{"compound": "α-quartz SiO₂", "space_group": "P3₂21", "system": "Bi-for-Si substitution, charge 0, spin 1/2, about C1 symmetry, nucleus: O with 1 Si at 1.61 Å and 1 Bi at 2.02 Å, 3.38 Å from the atom with the most spin", "method": "HSE", "l = 1 component of the spin population in the atom's PAW sphere [electrons]": 0.090}
{"compound": "one Mo adatom at the triangular-microfaceted B step of the Ag(111) surface", "method": "transition-state theory on PBEsol with r2SCAN+rVV10's prefactor", "remark": "the same calculation in r2SCAN+rVV10 missed its lab check on barriers; the adatom is metastable, as it's lower once it enters or rearranges the surface", "hop-over (roll-over) step-descent rate per path at 25 °C [s⁻¹]": 1300, "hop-over (roll-over) step-descent rate per path at 100 °C [s⁻¹]": 84000, "hop-over (roll-over) step-descent rate per path at 250 °C [s⁻¹]": 9.8e+06, "hop-over (roll-over) step-descent rate per path at 400 °C [s⁻¹]": 1.4e+08}
{"compound": "zinc-blende-type AlN alloyed with Be and Sn at cation fractions of 8.33% and 8.33%, respectively", "system": "cell and ions relaxed to zero stress, single Al₄₀Be₄Sn₄N₄₈ SQS cell", "method": "LDA", "remark": "not checked against measurements", "energy relative to the wurtzite phase [meV per formula unit]": 19.3}
{"compound": "a-InGaZnO₄ (cooling rate 270 K/ps)", "system": "O atom (bonded to 2 In and 1 Ga; to 2 In, 1 Ga and 1 Zn without the defect; 2.75 Å from the defect) at interstitial H (charge +1; as a hydroxyl; nearest metals Zn at 2.6 Å, In at 2.6 Å, In at 2.7 Å, Zn at 2.9 Å and Ga at 3.2 Å)", "method": "r²SCAN", "remark": "not checked against measurements; a learned potential made the glass; includes a lasting rearrangement of the glass; without the cell's charged background, about 0.2 eV higher per unit of positive charge; with the core hole its sign may differ", "ΔE_B(O 1s, initial state) with respect to the pristine-film O average [eV]": -0.15, "change in the atom's initial-state O 1s binding energy on introducing the defect [eV]": -0.59}
{"compound": "the gas-phase insertion Pt(CH3)2(CO)2 + SiCl2 → Pt(SiCl2CH3)(CH3)(CO)2", "method": "r2SCAN-D4//ωB97X-D3(BJ)", "remark": "the same calculation in ωB97M-V missed its lab check on transition metals' reaction enthalpies", "298 K reaction enthalpy [kJ/mol]": -253.0}
{"compound": "amorphous GaZnO_x (Ga/Zn = 1/5)", "system": "O atom (bonded to 1 Ga and 3 Zn; 3.85 Å from the defect) at interstitial H (charge +1; as a hydroxyl; nearest metals Zn at 2.5 Å, Zn at 2.5 Å, Zn at 2.6 Å, Zn at 2.8 Å and Zn at 2.9 Å)", "method": "HSE06 on r2SCAN geometries", "remark": "such values missed their lab check; a learned potential made the glass; includes a lasting rearrangement of the glass; the sign means little, as η is near 1", "nuclear quadrupole coupling constant C_Q of ¹⁷O [MHz]": -3.17}
{"compound": "F-terminated m-HfO₂(1̄11) (18.3 F nm⁻²)", "system": "ligand transfer F* + AlCl2(CH3) → Cl* + AlFCl(CH3), which hands Cl to a top Hf atom (originally bonded to 5 F and 3 O), 1.31 nm² surface cell", "method": "RPBE//r2SCAN+rVV10", "remark": "not checked against measurements; other bonds change too; the starting site has a lower form; the surface is metastable, as it has a lower form", "ΔE (separated reactants → separated products) [eV]": 0.78, "energy change from the separated reactants to the products as adsorbed, desorption not included [eV]": 1.97, "desorption energy of the volatile product [eV]": -1.19}
{"compound": "zinc-blende InP", "system": "Si–O complex (Si_In–O_P), charge +2, Cs symmetry, local vibrational mode: the 2nd highest of 7 found about its light atoms, an asymmetric P-Si-P stretch", "method": "RPBE at r2SCAN's lattice", "remark": "the defect has a further local mode, which wasn't calculated", "harmonic frequency calculated in the 64-atom host supercell with one k-point [cm-1]": 419}
{"compound": "alpha-Al₂O₃", "space_group": "R3̄c", "system": "Mo interstitial, charge +2, spin 1, about S6 symmetry, nucleus: Al with 6 O at 1.79 to 2.13 Å, 2.3 Å from the atom with the most spin, mean of 2 alike", "method": "HSE", "e²qQ/h of ²⁷Al [MHz]": -7.21, "asymmetry of the EFG tensor": 0.00, "integrated spin magnetization in the atom's Voronoi volume [electrons]": 0.000, "site-projected net spin of s character (PAW sphere) [electrons]": -0.004, "l = 1 component of the spin population in the atom's PAW sphere [electrons]": -0.004}
{"compound": "3C-SiC", "system": "Ga-for-Si substitution, 3C structure, defect charge 0, electron spin 1/2, nearly C3v-symmetric", "method": "r2SCAN on HSE06 geometries", "sum of C atomic spin populations [electrons]": 0.94, "sum of Ga atomic spin populations [electrons]": 0.03, "sum of Si atomic spin populations [electrons]": 0.04}
{"compound": "zircon-type HfSiO₄", "system": "Y–N complex (Y_Hf–N_O), charge 0, spin 1, about Cs symmetry, nucleus: Hf with 7 O at 2.04 to 2.30 Å and 1 N at 2.23 Å, 2.23 Å from the atom with the most spin", "method": "r2SCAN on HSE06 geometries", "integrated spin magnetization in the atom's Voronoi volume [electrons]": -0.020}
{"compound": "reaction Rh(CH2CHCHCH2)(Cp)* → Rh(CH2CHCCH2)(Cp)* + H* on Rh(211) precovered with 1.7 (Cp) per nm²", "system": "surface cell area 1.78 nm²", "method": "harmonic transition-state theory on RPBE//rev-vdW-DF2", "remark": "the layer rearranges into a higher form than its reference, and a lower one may exist; the search may have missed a lower arrangement of the layer; may be too fast, as any rise to the separated fragments isn't counted", "log10 of the reactive sticking probability at 300 °C, assuming no blocking by the layer": -17.9}
{"compound": "cation–anion codoped Pca2₁ Hf₀.₅Zr₀.₅O₂ (Al on 6.25% of cation sites, H on 3.12% of anion sites)", "system": "cell and ions relaxed to zero stress, single Hf₁₅Zr₁₅Al₂O₆₂H₂ SQS cell, single-domain state, 1 along the long axis, 3 along P measured from the fluorite phase", "method": "HSE", "remark": "not checked against measurements", "elastic tensor component C11 [GPa]": 326, "elastic tensor component C22 [GPa]": 396, "elastic tensor component C33 [GPa]": 396, "elastic tensor component C23 [GPa]": 132, "elastic tensor component C13 [GPa]": 96, "elastic tensor component C12 [GPa]": 126}
{"compound": "bare MgO(100)", "system": "ordered monolayer of C6H6O (R-OH → RO* + H*, R = phenyl, H* on a surface anion), 3.25 molecules per nm², 2 per cell", "method": "r2SCAN+rVV10 on rev-vdW-DF2 geometries", "remark": "not checked against measurements; protons moved, so the layer isn't quite the equation's product", "energy change per molecule on reaction of the gas with the uncoated surface (negative if energy is released) [eV]": -1.31}
{"compound": "amorphous InZnO_x (In/Zn = 1/5)", "system": "O atom (neighbours Zn at 1.91 Å (which has 4 O), Zn at 1.93 Å (4 O), In at 2.02 Å (5 O)), defect-free, melt-quenched sample 6", "method": "LAK ΔSCF on r2SCAN geometries", "remark": "not checked against measurements; a learned potential made the glass", "O 1s core-level binding energy shift relative to the O average in the defect-free film [eV]": -0.56}
{"compound": "amorphous In-Ga-Zn oxide (In:Ga:Zn = 5:1:3)", "system": "H atom (neighbours Zn at 1.62 Å (which has 3 O), Zn at 1.68 Å (3 O); nearest O at 2.51 and 2.55 Å) at an O vacancy holding one H (charge 0; as H on metal; the missing O was bonded to 1 Ga and 2 Zn; nearest metals Zn at 1.6 Å, Zn at 2.0 Å, Ga at 2.3 Å, In at 3.1 Å and Ga at 3.4 Å)", "method": "LAK on r2SCAN geometries", "remark": "not checked against measurements; a learned potential made the glass; it may ionize in a larger cell; this form is never the stable one in HSE06", "¹H isotropic hyperfine coupling constant [MHz]": 11.5, "¹H hyperfine interaction along the principal axis of weakest coupling [MHz]": 10.6, "principal hyperfine parameter A_ii of ¹H (second largest in magnitude) [MHz]": 10.7, "largest-magnitude principal value of the ¹H hyperfine tensor [MHz]": 13.2}
{"compound": "hydroxylated bixbyite In₂O₃(111) surface with 3.4 bridging OH groups per nm²", "system": "C atom (in C9H17N2Zr; bonded to 3 H and N; 1.8 Å above the adsorbate-free surface's top heavy atom; one of 3 alike) of the adsorbed product of the step O-H* + ZrCp(NMe2)3 → O-Zr(C5H5)(NMe2)2* + HNMe2, θ = 0.56 nm⁻²", "method": "PBEsol ΔSCF on r2SCAN+rVV10 geometries", "remark": "not checked against measurements; the product may have lower forms", "C 1s CLS w.r.t. C coordinated to 3 H and 1 N in the free CpZr(NMe2)3 molecule [eV]": -0.98}
{"compound": "Ni₂Si", "space_group": "Pnma", "system": "vacancy-mediated Bi diffusion, Bi_Ni + V_Ni start, lowest-energy pair with Bi on the Si site, axes b < a < c", "method": "optB86b-vdW on r2SCAN geometries", "remark": "the same calculation in r2SCAN missed its lab check; an upper bound", "extrinsic diffusion activation energy (fixed vacancy concentration) [eV]": 0.70}
{"compound": "parallel GaSe homobilayer undergoing a sliding-induced stacking transition from AbbA BccB to AbbA CaaC", "system": "P_⊥ = 2 GPa, sites bottom → top, anions uppercase", "method": "r2SCAN+rVV10", "remark": "not checked against measurements; the shear stress is rough", "ideal interlayer shear strength [MPa]": 586}
{"compound": "β-Si₃N₄", "space_group": "P6₃/m", "system": "Ti–C complex (Ti_Si–C_Si), N↑ − N↓ equivalent to 1 μB at q = -1 and 0 μB at q = -2, higher-lying local minimum at q = -1", "method": "HSE", "remark": "the spin is unsure; a lower electronic state was found; such barriers missed their lab check, and real ones can be far lower", "classical barrier for electron capture at charge state -1 (configuration-coordinate diagram) [eV]": 0.37, "Marcus barrier height for electron trapping at the defect with charge -1 [eV]": 0.21, "Marcus barrier height for hole trapping at the defect with charge -2 [eV]": 0.74}
{"compound": "wurtzite AlN", "space_group": "P6₃mc", "system": "Y-for-Al substitution, charge +1, spin 1/2, about Cs symmetry, nucleus: Al with 4 N at 1.86 to 1.90 Å, 5.27 Å from the atom with the most spin, mean of 2 alike", "method": "DD-PBE0 on HSE06 geometries", "e²qQ/h of ²⁷Al [MHz]": 2.39, "integrated spin magnetization in the atom's Voronoi volume [electrons]": 0.000}
{"compound": "rupture of the Si–N linkage of Si(NH₂)F₂–NHSiH₃ (a molecular model of silicon nitride) by H₃PO₄ and H₃O⁺ acting together in water", "system": "with 3 extra water molecules treated explicitly, 1 mol L⁻¹ preassembled etchant, via an associative pathway", "method": "LC-ωPBE-D3(BJ)/SMD//B3LYP-D4", "remark": "this method missed its lab check; the change with temperature is unreliable; probably overstates the barrier, as another protonated group would leave first; ωB97M-V's Si-N barriers are far below those from measured etch rates", "log10 of the Eyring rate constant per bond (s⁻¹) at 80 °C and 1 M preassociated etchant": 4.3, "log10 of the Eyring rate constant per bond (s⁻¹) at 160 °C and 1 M preassociated etchant": 6.1}
{"compound": "the aqueous oxidation of the In-As bond of In(OH)2(H2O)-AsH2 (a cluster model of InAs) by Cl2", "system": "3 further explicit waters, etchant at 1 mol/L, multistep oxidation", "method": "ωB97M-V/C-PCM//B3LYP-D4", "remark": "this method missed its lab check; no saddle was found, so a constrained structure stands in for it; in ωB97M-V/SMD it lies below a neighboring minimum, so is no barrier from that side; includes the metal's uptake of water; the metal may hold too few waters", "Gibbs energy of the first transition state relative to the separated reactants (In-Cl forms, As-Cl forms and Cl-Cl breaks, 25 °C) [kJ/mol]": -10.2}
{"compound": "diamond cubic Si", "system": "Cl–Se complex (Clᵢ–Se_Si), charge 0, spin 1/2, about Cs symmetry, nucleus: Si with 4 Si at 2.36 to 2.37 Å, 5.84 Å from the atom with the most spin, mean of 2 alike", "method": "DD-PBE0 on HSE06 geometries", "remark": "probably depends on the cell's size; sensitive to the k-mesh; the isotropic part lacks core polarization", "isotropic hyperfine constant a(²⁹Si) [MHz]": -20.6, "axial spin-dipolar term b of the ²⁹Si A-tensor (A∥ = a_iso + 2b) [MHz]": -0.19}